DFT results

Formula & Case & Theory & Remark & Result \\
\hline
substrate-free Hf₀.₅Zr₀.₅O₂ film 5 cation layers thick, cut parallel to the (111) plane of the monoclinic P21/c crystal & Hf and Zr occupying alternate planes, -3% equibiaxial strain, adsorbate-free & r2SCAN+rVV10 & not checked against measurements & cation sublattice layer spacing L1–L2 (L1 at the face with the higher vacuum level E_vac) 2.892 Å; cation sublattice layer spacing L2–L3 (L1 at the face with the higher vacuum level E_vac) 2.925 Å; cation sublattice layer spacing L3–L4 (L1 at the face with the higher vacuum level E_vac) 2.922 Å; cation sublattice layer spacing L4–L5 (L1 at the face with the higher vacuum level E_vac) 2.895 Å \\
freestanding (001)-oriented tetragonal HfO₂ (P42/nmc) thin film with a thickness of 6 cation layers & top and bottom surfaces each with 4 H₂O added per 25 Å², Miller indices of the 3.6 × 3.6 × 5.2 Å cell & r2SCAN+rVV10 & not checked against measurements; the film left that phase as it relaxed, and what it became depends on the search; some molecules are loosely bound and turn easily; sensitive to the arrangement of H & cation sublattice layer spacing L1–L2 (L1 at the face with the higher vacuum level E_vac) 2.612 Å; cation sublattice layer spacing L2–L3 (L1 at the face with the higher vacuum level E_vac) 2.606 Å; cation sublattice layer spacing L3–L4 (L1 at the face with the higher vacuum level E_vac) 2.606 Å; cation sublattice layer spacing L4–L5 (L1 at the face with the higher vacuum level E_vac) 2.605 Å; cation sublattice layer spacing L5–L6 (L1 at the face with the higher vacuum level E_vac) 2.608 Å \\
substrate-free ZrO₂ film 3 cation layers thick, cut parallel to the (111) plane of the monoclinic P21/c crystal & pristine surfaces, 2D lattice optimized, areas of the initial as-cut cell & r2SCAN+rVV10 & not checked against measurements & cation sublattice layer spacing L1–L2 (L1 at the surface, both faces averaged) 2.887 Å \\